Calculated properties

According to r2SCAN on r2SCAN+rVV10 geometries, a C atom (in C5H14OSbSeSi; bonded to 3 H and C) of the adsorbed product of the step O-Sb(OEt)2* + Se(SiMe3)2 → O-Sb(OEt)(Se(SiMe3))* + SiMe3(OEt) (earlier: Sb(OEt)3 binds at O-H and loses OEt as EtOH) on α-cristobalite SiO₂(101) with 4.9 Q³ silanols/nm² (coverage 0.61 per nm²) (remark: the product may have lower forms) has an initial-state Bader charge of C (no core hole) of -0.02 e.
At the r2SCAN on r2SCAN+rVV10 geometries level, a C atom (in C2H5Zn; bonded to 3 H and C) of the adsorbed product of the step O-H* + ZnEt2 → O-ZnEt* + C2H6 on amorphous Al₂O₃ with a surface OH density of 7.2 nm⁻² (coverage 0.90 per nm²) (remark: one small patch, and a learned potential made the glass; the surface is metastable, as it has a lower form; the product may have lower forms) shows an initial-state Bader charge of C (no core hole) of 0.03 e, a Bader charge on C in the core-hole state, including the charge of the hole of -1.10 e and an increase in the adsorbate's Bader electron population with the core hole (an overestimate of the charge transfer) of 0.11.
At the r2SCAN on r2SCAN+rVV10 geometries level, a C atom (bonded to 2 H, N and C) of intact adsorbed HNEtMe on OH-terminated m-HfO₂(1̄11) (terminal OH: 2.3 nm⁻², bridging OH: 2.3 nm⁻²) (coverage 0.76 per nm²) shows an initial-state Bader charge of C (no core hole) of 0.41 e, a Bader charge on C in the core-hole state, including the charge of the hole of -0.74 e and an increase in the adsorbate's Bader electron population with the core hole (an overestimate of the charge transfer) of 0.12.